{"compound": "gas-phase reaction SiCl3(CH2CH2CH3) + SiH(OSiH3)3 → SiHCl2(CH2CH2CH3) + SiCl(OSiH3)3", "system": "second reactant: a molecular model of a hydride; surface modeled: silica", "method": "ωB97M-V//ωB97X-D3(BJ)", "remark": "not checked against measurements", "activation enthalpy at 298 K (from separated reactants, singlet path) [kJ/mol]": 164.8}
{"compound": "the gas-phase ligand exchange SiH2I2 + Zn(C2H5)2 → SiH2ICH2CH3 + Zn(C2H5)I", "method": "PBE0-D3(BJ)//ωB97X-D3(BJ)", "remark": "not checked against measurements", "activation enthalpy at 298 K (from separated reactants, singlet path) [kJ/mol]": 49.1}
{"compound": "gas-phase reaction Nb(NMe2)5 + H2O → Nb(NMe2)4(OH) + HNMe2", "method": "ωB97M(2)//PBE0-D3(BJ)", "remark": "not checked against measurements; the reactants first form a complex; the barrier from the reactants' complex may be much higher", "activation enthalpy at 298 K (one step, from separated reactants) [kJ/mol]": -13.4}
{"compound": "gas-phase reaction Pt(CH3)3Cp → Pt(CH3)Cp + C2H6", "method": "r²SCAN+rVV10//PBE0-D3(BJ)", "remark": "the same calculation in ωB97M-V missed its lab check on main-group barriers", "activation enthalpy at 298 K (one step) [kJ/mol]": 194.9}
{"compound": "the gas-phase reaction Ga(Me-amd)3 + H2O → Ga(OH)(Me-amd)2 + HMe-amd", "system": "Me-amd: N,N'-dimethylacetamidinato", "method": "r²SCAN-D4//PBE0-D3(BJ)", "remark": "not checked against measurements; the saddle lies below the separated products; the reactants first form a complex; the barrier from the reactants' complex may be much higher", "activation enthalpy at 298 K (one step, from separated reactants) [kJ/mol]": -59.7}
{"compound": "gas-phase reaction Al(CH3O)I2 → AlHI2 + HCHO", "method": "rev-vdW-DF2//PBE0-D3(BJ)", "remark": "the same calculation in ωB97M-V missed its lab check on main-group barriers; the saddle lies below the separated products", "activation enthalpy at 298 K (one step) [kJ/mol]": 168.2}
{"compound": "gas-phase reaction SiMe4 + H2O → SiMe3(OH) + CH4", "method": "CCSD(T)//PBE0-D3(BJ)", "remark": "not checked against measurements; the barrier from the reactants' complex may be much higher", "activation enthalpy at 298 K (one step, from separated reactants) [kJ/mol]": 205.3}
{"compound": "gas-phase reaction MoOF4 + Si(CH3)(OSiH3)3 → MoO(CH3)F3 + SiF(OSiH3)3", "system": "second reactant: a molecular model of a methyl; surface modeled: a low-k organosilicate", "method": "PBE0-D3(BJ)//ωB97X-D3(BJ) (ωB97X-V for some structures)", "remark": "not checked against measurements; another of the model's groups binds in the highest saddle, which may lie too low", "activation enthalpy at 298 K (from separated reactants, singlet path) [kJ/mol]": 152.0}
{"compound": "gas-phase reaction PH2(NCO) → PH + HNCO", "method": "r²SCAN-D4//PBE0-D3(BJ)", "remark": "not checked against measurements; the products need a change of spin", "activation enthalpy at 298 K (one step) [kJ/mol]": 253.6}
{"compound": "gas-phase reaction Al(iPr-amd)Cl2 → Al(CH3)Cl2 + CH3CH(CH3)NC(CH3)NCHCH3", "system": "iPr-amd: N,N'-diisopropylacetamidinate", "method": "r²SCAN+rVV10//PBE0-D3(BJ)", "remark": "the same calculation in ωB97M-V missed its lab check on main-group barriers; the saddle lies below the separated products; a bond opens before this saddle, over an unknown barrier", "activation enthalpy at 298 K (one step) [kJ/mol]": 235.6}
{"compound": "the gas-phase reaction Mg(EtCp)2 + NH3 → Mg(EtCp)(NH2) + EtCpH", "method": "CCSD(T)//PBE0-D3(BJ)", "remark": "not checked against measurements; the saddle lies below the separated products; the barrier from the reactants' complex may be much higher", "activation enthalpy at 298 K (one step, from separated reactants) [kJ/mol]": 71.5}
{"compound": "gas-phase reaction AlEt2Cl + NH3 → AlEtCl(NH2) + C2H6", "method": "ωB97M(2)//PBE0-D3(BJ)", "remark": "not checked against measurements; the barrier from the reactants' complex may be much higher", "activation enthalpy at 298 K (one step, from separated reactants) [kJ/mol]": 17.3}
{"compound": "gas-phase abstraction Ir(EtCp)(chd) + OH → Ir(cyclo[C(CH2CH2)CHCHCHCH])(chd) + H2O", "system": "chd: 1,3-cyclohexadiene", "method": "PW6B95-D3(BJ)//ωB97X-D3(BJ)", "remark": "the same calculation in ωB97M-V missed its lab check on activation energies", "activation enthalpy at 298 K (from separated reactants, doublet path) [kJ/mol]": -17.3}
{"compound": "the gas-phase reaction Al(Me-amd)(CH3)2 → Al(CH3)3 + CH3NCNCH3", "system": "Me-amd: N,N'-dimethylacetamidinate", "method": "rev-vdW-DF2//PBE0-D3(BJ)", "remark": "the same calculation in ωB97M-V missed its lab check on main-group barriers; the saddle lies below the separated products; a bond opens before this saddle, over an unknown barrier", "activation enthalpy at 298 K (one step) [kJ/mol]": 225.3}
{"compound": "Al(CH₃)₂Cl + Si₂H₆ → Al(SiH₃)(CH₃)Cl + SiH₃CH₃ (silylation, gas phase)", "method": "PBE0-D3(BJ)//ωB97X-D3(BJ)", "remark": "not checked against measurements", "activation enthalpy at 298 K (from separated reactants, singlet path) [kJ/mol]": 116.6}
{"compound": "gas-phase reaction ZnHCl → Zn + HCl", "method": "CCSD(T)//PBE0-D3(BJ)", "remark": "not checked against measurements", "activation enthalpy at 298 K (one step) [kJ/mol]": 280.3}
{"compound": "exchange reaction NbF₅(g) + SiH₂Cl₂(g) → NbHF₄(g) + SiHCl₂F(g)", "method": "PBE0-D3(BJ)//ωB97X-D3(BJ)", "remark": "not checked against measurements", "activation enthalpy at 298 K (from separated reactants, singlet path) [kJ/mol]": 59.2}
{"compound": "gas-phase reaction TaF4(NHMe) → TaHF4 + HN=CH2", "method": "ωB97M-V//PBE0-D3(BJ)", "remark": "not checked against measurements; the saddle lies below the separated products", "activation enthalpy at 298 K (one step) [kJ/mol]": 196.0, "Gibbs energy of activation at 298 K and 1 bar (one step) [kJ/mol]": 198, "Gibbs energy of activation at 500 K and 1 bar (one step) [kJ/mol]": 199, "Gibbs energy of activation at 700 K and 1 bar (one step) [kJ/mol]": 201}
{"compound": "gas-phase reaction GaH2(OH) → GaH + H2O", "method": "CCSD(T)//PBE0-D3(BJ)", "remark": "not checked against measurements", "activation enthalpy at 298 K (one step) [kJ/mol]": 244.0}
{"compound": "gas-phase reaction Al(C2H5)I2 → AlHI2 + C2H4", "method": "CCSD(T)//PBE0-D3(BJ)", "remark": "the same calculation in ωB97M-V missed its lab check on main-group barriers", "activation enthalpy at 298 K (one step) [kJ/mol]": 149.1}
{"compound": "gas-phase protolysis MoCp(CO)2(NO) + CH3OH → Mo(CH3O)(CO)2(NO) + CpH", "method": "PBE0-D3(BJ)//ωB97X-D3(BJ)", "remark": "the same calculation in ωB97M-V missed its lab check on activation energies; the saddle lies below the separated products", "activation enthalpy at 298 K (from separated reactants, singlet path) [kJ/mol]": 114.4}
{"compound": "gas-phase reaction WF6 + Si(OH)(NH2)3 → W(OSi(NH2)3)F5 + HF", "system": "second reactant: a molecular model of a silanol on nitride; surface modeled: silicon nitride", "method": "PW6B95-D3(BJ)//ωB97X-D3(BJ)", "remark": "not checked against measurements", "activation enthalpy at 298 K (from separated reactants, singlet path) [kJ/mol]": 40.4}
{"compound": "gas-phase protolysis Ru(EtCp)(dmpd) + HCOOH → Ru(EtCp)(HCOO) + Hdmpd", "system": "Hdmpd: 2,4-dimethyl-1,3-pentadiene, dmpd: 2,4-dimethylpentadienyl", "method": "PBE0-D3(BJ)//ωB97X-D3(BJ)", "remark": "the same calculation in ωB97M-V missed its lab check on activation energies; the saddle lies below the separated products; part of the path wasn't followed, so the barrier may be higher", "activation enthalpy at 298 K (from separated reactants, singlet path) [kJ/mol]": 61.0}
{"compound": "gas-phase ligand exchange Pt(MeCp)(CH3)3 + Zn(C2H5)2 → Pt(C2H5)(MeCp)(CH3)2 + Zn(C2H5)(CH3)", "method": "ωB97M-V//ωB97X-D3(BJ)", "remark": "not checked against measurements; a far lower saddle may exist", "activation enthalpy at 298 K (from separated reactants, singlet path) [kJ/mol]": 166.4}
{"compound": "gas-phase reaction SiHCl₃ + HI → SiCl₃I + H₂", "method": "PW6B95-D3(BJ)//ωB97X-D3(BJ)", "remark": "the same calculation in ωB97M-V missed its lab check on activation energies", "activation enthalpy at 298 K (from separated reactants, singlet path) [kJ/mol]": 173.7}
{"compound": "gas-phase reaction W(OEt)6 → W(OH)(OEt)5 + C2H4", "method": "r²SCAN-D4//PBE0-D3(BJ)", "remark": "not checked against measurements", "activation enthalpy at 298 K (one step) [kJ/mol]": 242.5}
{"compound": "the gas-phase reaction InCl2(OtBu) → InCl2(OH) + Me2C=CH2", "method": "ωB97M-V//PBE0-D3(BJ)", "remark": "not checked against measurements", "activation enthalpy at 298 K (one step) [kJ/mol]": 233.6, "Gibbs energy of activation at 298 K and 1 bar (one step) [kJ/mol]": 228, "Gibbs energy of activation at 500 K and 1 bar (one step) [kJ/mol]": 225, "Gibbs energy of activation at 700 K and 1 bar (one step) [kJ/mol]": 222}
{"compound": "gas-phase reaction SiCl(CH₃)₃ + HCOOH → SiCl(CH₃)₂(OCHO) + CH₄", "method": "PBE0-D3(BJ)//ωB97X-D3(BJ)", "remark": "the same calculation in ωB97M-V missed its lab check on activation energies", "activation enthalpy at 298 K (from separated reactants, singlet path) [kJ/mol]": 140.7}
{"compound": "gas-phase reaction Sn(tBu)(NMe2)3 → SnH(NMe2)3 + Me2C=CH2", "method": "CCSD(T)//PBE0-D3(BJ)", "remark": "not checked against measurements", "activation enthalpy at 298 K (one step) [kJ/mol]": 307.8}
{"compound": "gas-phase reaction Al(CH3)3 + SiF(OH)(OSiH3)2 → Al(OSiF(OSiH3)2)(CH3)2 + CH4", "system": "second reactant: a molecular model of a silanol beside a fluoride; surface modeled: silica", "method": "PBE0-D3(BJ)//ωB97X-D3(BJ)", "remark": "not checked against measurements", "activation enthalpy at 298 K (from separated reactants, singlet path) [kJ/mol]": -37.5}
{"compound": "gas-phase oxidative addition of H₂O to MoCl₄ to form MoH(OH)Cl₄", "method": "CCSD(T)//ωB97X-D3(BJ)", "remark": "the same calculation in ωB97M-V missed its lab check on activation energies; its basis overbinds saddles with such heavy atoms, so the barrier is probably too low", "activation enthalpy at 298 K (from separated reactants, singlet path) [kJ/mol]": 193.2}
{"compound": "gas-phase reaction Ir(MeCp)(C2H4)2 + NH3 → Ir(NH2)(C2H4)2 + MeCpH", "method": "r²SCAN-D4//PBE0-D3(BJ)", "remark": "not checked against measurements; the saddle lies below the separated products; the barrier from the reactants' complex may be much higher", "activation enthalpy at 298 K (one step, from separated reactants) [kJ/mol]": 125.6}